First-principles data

Compound & Symmetry & System & Method & Remark & Highest optical phonon frequency at Γ [cm^-1] \\
\hline
BiBa2SbO6 & R-3 & - & PBEsol & without LO-TO splitting & 656 \\
Pb2SeTe & P4mm & +0.5% uniaxial strain along [001] & MACE-MPA-0 (machine-learned potential) & without LO-TO splitting & 101 \\